DFT results

| crystal | case | method | remark | result |
|---|---|---|---|---|
| amorphous SiO2 with 4.1 Si-CH3 per nm² | surface Si atom (bonded to 2 O and C, and to Cl of the adsorbate; 1.9 Å below the adsorbate-free surface's top heavy atom) beside reacted atomic Cl (bonded to the surface, from which CH3 came loose), coverage 0.69 per nm² | PBEsol ΔSCF on r²SCAN+rVV10 geometries | its lab check passed, but had no case like this; one small patch, and a learned potential made the glass; other products may be lower | Si 2p3/2 binding energy (referenced to the vacuum level of the adsorbate-free surface, calibrated to one measured line) 107.36 eV; Si 2p3/2 binding energy shift relative to the substrate peak -0.47 eV |
| clean NiSi(010) surface (indexed in Pnma with b as the shortest axis) | surface Si atom (bonded to 4 Ni and Si, and to F of the adsorbate; 0.1 Å above the adsorbate-free surface's top heavy atom; one of 3 alike) beside reacted SF6 (split into F3S (on Ni) and 3 × F (on Si)), adsorbate coverage of 0.89 per nm² | r²SCAN ΔSCF on r²SCAN+rVV10 geometries | its lab check passed, but had no case like this; the thin slab distorts; the surface is metastable, as it has a lower form; other products may be lower | Si 2p3/2 core-level binding energy (CLBE, Fermi-level reference, aligned to one measured peak) 100.06 eV; Si 2p3/2 binding energy shift relative to the substrate peak 0.49 eV; ΔBE_initial(Si 2p3/2) vs. substrate peak 0.21 eV; final-state term of ΔEB(Si 2p3/2) relative to the substrate peak 0.28 eV |
| (111)-oriented CoSi₂ with a bare surface ending in the atomic planes Si, Co, Si | Si atom (in ClHSi; bonded to H and Cl, and to Co and Si of the surface) of reacted SiH2Cl2 (split into ClH2Si (on Co and Si) and Cl (on Co and Si)), adsorbate coverage of 0.91 per nm² | PBEsol ΔSCF on r²SCAN+rVV10 geometries | its lab check passed, but had no case like this; other products may be lower | Si 2p3/2 core-level binding energy (CLBE, Fermi-level reference, aligned to one measured peak) 100.61 eV; Si 2p3/2 binding energy shift relative to the substrate peak 1.04 eV |
| clean Mo(110) | Si atom (bonded to 4 Mo of the surface) of reacted SiH2I2 (split into Si (on Mo), 2 × H (on Mo) and 2 × I (on Mo)), adsorbate coverage of 0.89 per nm² | PBEsol ΔSCF on r²SCAN+rVV10 geometries | its lab check passed, but had no case like this; other products may be lower | Si 2p3/2 core-level binding energy (CLBE, Fermi-level reference, aligned to one measured peak) 98.46 eV |
| OH-terminated amorphous InGaZnO₄ (6.9 OH nm⁻²) | Si atom (in Cl3Si; bonded to 3 Cl, and to O of the surface) of reacted SiCl4 (split into Cl3Si (on O) and Cl (on Ga)), adsorbate coverage of 0.86 per nm² | PBEsol ΔSCF on r²SCAN+rVV10 geometries | its lab check passed, but had no case like this; one small patch, and a learned potential made the glass; the surface is metastable, as it has a lower form; other products may be lower | Si 2p3/2 binding energy (referenced to the vacuum level of the adsorbate-free surface, calibrated to one measured line) 108.05 eV |
| Si(100)-(2×1), with one F on each dimer atom | - | PBEsol ΔSCF on r²SCAN+rVV10 geometries | - | BE(Si 2p3/2) relative to E_vac for interior atoms ~6 Å beneath the surface (single-line experimental calibration) 105.63 eV |
| bare β-Si3N4(0001) | surface Si atom (bonded to 3 N, and to C of the adsorbate; 0.2 Å below the adsorbate-free surface's top heavy atom) beside intact adsorbed InMe3, coverage 0.67 per nm² | PBEsol ΔSCF on r²SCAN+rVV10 geometries | its lab check passed, but had no case like this; the surface is metastable, as it has a lower form; partly dissociated, with a bond stretched by over 18%; at best metastable, as a reacted form is lower | Si 2p3/2 binding energy (referenced to the vacuum level of the adsorbate-free surface, calibrated to one measured line) 106.04 eV; Si 2p3/2 binding energy shift relative to the substrate peak -0.69 eV |
| pristine Si₀.₅Ge₀.₅(100) with buckled dimers in a p(2×2) arrangement | surface Si atom (bonded to 2 Si and Ge, and to I of the adsorbate; 0.6 Å below the adsorbate-free surface's top heavy atom) beside reacted SiH2I2 (split into H2ISi (on Ge and Si) and I (on Si)), adsorbate coverage of 0.82 per nm² | PBEsol ΔSCF on r²SCAN+rVV10 geometries | its lab check passed, but had no case like this; one random arrangement of the alloy; other products may be lower | Si 2p3/2 binding energy (referenced to the vacuum level of the adsorbate-free surface, calibrated to one measured line) 104.89 eV; Si 2p3/2 binding energy shift relative to the substrate peak 0.60 eV |
| hydroxylated (111) surface of bixbyite-type Y₂O₃ with a bridging OH coverage of 3.1 nm⁻² | Si atom (in C3H9Si; bonded to 3 C, and to O of the surface) of the adsorbed product of the step O-H* + SiMe3(NMe2) → O-SiMe3* + HNMe2, adsorbate coverage of 0.52 per nm² | HSE06 ΔSCF on r²SCAN+rVV10 geometries | its lab check passed, but had no case like this; the product may have lower forms | Si 2p3/2 binding energy (referenced to the vacuum level of the adsorbate-free surface, calibrated to one measured line) 104.93 eV |
| clean Ru(0001) | Si atom (bonded to F and 3 C) of intact adsorbed SiMe3F, adsorbate coverage of 0.99 per nm² | RPBE ΔSCF on r²SCAN+rVV10 geometries | its lab check passed, but had no case like this; at best metastable, as a reacted form is lower; the hole is probably overscreened in this small cell | Si 2p3/2 core-level binding energy (CLBE, Fermi-level reference, aligned to one measured peak) 101.48 eV |
| bare m-HfO₂(-111) surface | Si atom (bonded to 2 N and 2 C) of intact adsorbed SiMe2(NMe2)2, adsorbate coverage of 0.76 per nm² | PBEsol ΔSCF on r²SCAN+rVV10 geometries | its lab check passed, but had no case like this; at best metastable, as a reacted form is lower | Si 2p3/2 binding energy (referenced to the vacuum level of the adsorbate-free surface, calibrated to one measured line) 106.71 eV |
| AlN(10-10) (clean surface) | Si atom (in C3H9Si; bonded to 3 C, and to N of the surface) of reacted SiMe4 (split into C3H9Si (on Al and N) and CH3 (on Al)), adsorbate coverage of 1.08 per nm² | PBEsol ΔSCF on r²SCAN+rVV10 geometries | its lab check passed, but had no case like this; other products may be lower | Si 2p3/2 binding energy (referenced to the vacuum level of the adsorbate-free surface, calibrated to one measured line) 105.82 eV |